## VMoPt in P4/mmm
r²SCAN results
magnetic moment: 0.51 Bohr magnetons per atom

## K2Al2As2O7 in P63mc
r²SCAN+rVV10 results
magnetic moment: 0.00 Bohr magnetons per atom

## CsInBr3 in P21/c
r²SCAN+rVV10 results
magnetic moment: 0.00 Bohr magnetons per atom

## LuZr2Be3B3 in P-6m2
r²SCAN results
magnetic moment: 0.00 Bohr magnetons per atom

## Ca2BeWN4 in I-4
GGA-PBE results
magnetic moment: 0.00 Bohr magnetons per atom

## Cu3TeI in Pmm2
r²SCAN+rVV10 results
magnetic moment: 0.00 Bohr magnetons per atom

## PdAsS in P213
r²SCAN results
magnetic moment: 0.00 Bohr magnetons per atom

## CaLaO(BO3) in P-62c
PBE0 results
magnetic moment: 0.00 Bohr magnetons per atom

## Ta3Mo3BeSn2 in P-62m
r²SCAN results
magnetic moment: 0.00 Bohr magnetons per atom

## CaAu2Al in P63/mmc
GGA-PBE results
magnetic moment: 0.00 Bohr magnetons per atom

## Ti2GeO6 in C2/m
r²SCAN results
magnetic moment: 0.00 Bohr magnetons per atom

## Hg2Si2O5 in C2
r²SCAN results
magnetic moment: 0.00 Bohr magnetons per atom

## TlC2O2 in Fmmm
r²SCAN+rVV10 results
magnetic moment: 0.00 Bohr magnetons per atom

## KBaP in P-62m
r²SCAN results
magnetic moment: 0.00 Bohr magnetons per atom

## Cd2ZnTe3 in C2
r²SCAN+rVV10 results
magnetic moment: 0.00 Bohr magnetons per atom

## YScSe2I2 in P21/m
vdW-DF-cx results
magnetic moment: 0.00 Bohr magnetons per atom

## Hf2ZrGeO8 in I-42m
r²SCAN results
magnetic moment: 0.00 Bohr magnetons per atom

## Li2MgZn in F-43m
GGA-PBEsol results
magnetic moment: 0.00 Bohr magnetons per atom

## BaNi2Ge in R-3m
r²SCAN results
magnetic moment: 0.00 Bohr magnetons per atom

## SrScAs in I4/mmm
r²SCAN+rVV10 results
magnetic moment: 0.27 Bohr magnetons per atom

## LaBi2O4Cl in P4/mmm
r²SCAN+rVV10 results
magnetic moment: 0.00 Bohr magnetons per atom

## Sb3AsO6 in P1
rev-vdW-DF2 results
magnetic moment: 0.00 Bohr magnetons per atom

## Ti2MoGe2 in P4/mbm
r²SCAN results
magnetic moment: 0.00 Bohr magnetons per atom

## ThOs3C in Pm-3m
r²SCAN results
magnetic moment: 0.00 Bohr magnetons per atom

## BaAuBi in P-6m2
r²SCAN+rVV10 results
magnetic moment: 0.00 Bohr magnetons per atom

## RbNaTe in P-62m
r²SCAN+rVV10 results
magnetic moment: 0.00 Bohr magnetons per atom

## NO2ClF2 in P-1
r²SCAN+D4 results
magnetic moment: 0.00 Bohr magnetons per atom

## ThNiAsPo2 in Cmcm
r²SCAN+rVV10 results
magnetic moment: 0.00 Bohr magnetons per atom

## Sc2O2ICl in Pmm2
r²SCAN+D4 results
magnetic moment: 0.00 Bohr magnetons per atom

## LuAuAl in P-62m
r²SCAN results
magnetic moment: 0.00 Bohr magnetons per atom

## Al2GeI2 in I-4m2
r²SCAN+rVV10 results
magnetic moment: 0.00 Bohr magnetons per atom

## LaSbS3 in Pnma
r²SCAN results
magnetic moment: 0.00 Bohr magnetons per atom